DFT results

compound & system & functional & remark & result \\
\hline
hydrogenated amorphous SiCN with 39 atomic percent hydrogen (simulated as Si$_{36}$N$_{22}$C$_{28}$H$_{54}$) & reaction Si-H + H2S → Si-SH + H2 of one molecule with one Si-H bond, at one 1.49 Å bond picked as typical, with the attacked Si bonded to H at 1.49, N at 1.73, N at 1.78 and C at 1.95 Å, and the leaving H to 1 Si, in the product & r2SCAN+rVV10 & the glass is a bond-switching model & Bader charge of the attacked Si 2.87 e; Bader charge of the molecule's S -0.71 e \\
OSG network (SiCOH) of composition Si$_{27}$C$_{18}$O$_{45}$H$_{54}$ with 1.5 silicon atoms per CH3 group & reaction Si-CH3 + HBr → Si-Br + CH4 of one molecule with one Si-CH3 bond, in the product state for a single 1.85 Å bond selected for its low transition-state energy, attacked Si coordinated by 3 O and 1 C, leaving C by 3 H and 1 Si at 110°, 111° and 112° to that bond & r2SCAN+rVV10 & the glass is a bond-switching model & Bader charge of the attacked Si 3.15 e; Bader charge of the molecule's Br -0.72 e \\
organosilica glass (SiCOH) with Si:CH3 = 3:1 (model composition Si$_{30}$C$_{10}$O$_{55}$H$_{30}$) & reaction Si-CH3 + HF → Si-F + CH4 of one molecule with one Si-CH3 bond, final state of the reaction at one representative bond, initial d(Si–C) = 1.83 Å, attacked Si bound to 3 O + 1 C, leaving C to 3 H + 1 Si, initial angles to the bond at C = 110°, 110°, 112° & r2SCAN+rVV10 & the glass is a bond-switching model & Bader charge of the attacked Si 3.29 e; Bader charge of the molecule's F -0.84 e \\
amorphous SiOCN with 11 at.% H (Si$_{40}$O$_{40}$N$_{18}$C$_{10}$H$_{14}$ model) & reaction Si-O + H2O → Si-OH + H-O of one molecule with one Si-O bond, pre-reaction complex at one representative 1.62 Å Si–O bond, attacked Si coordinated by 3 O and 1 N, leaving O by 2 Si, Si–O–Si angle 120° & r2SCAN+rVV10 & the glass is a bond-switching model & Bader charge of the attacked Si 3.21 e; Bader charge of the leaving O -1.64 e; Bader charge of the molecule's O -1.26 e; Bader charge of the transferred H 0.65 e \\
normal-density amorphous SiO$_2$ generated by bond switching & reaction Si-O + H2O → Si-OH + H-O of one molecule with one Si-O bond, unreacted molecule beside one Si–O bond (1.62 Å, chosen for a low saddle-point energy), Si under attack 4-fold coordinated by O, leaving O 2-fold by Si at 122° to the bond & r2SCAN+rVV10 & the glass is a bond-switching model & Bader charge of the attacked Si 3.27 e; Bader charge of the leaving O -1.61 e; Bader charge of the molecule's O -1.35 e; Bader charge of the transferred H 0.67 e \\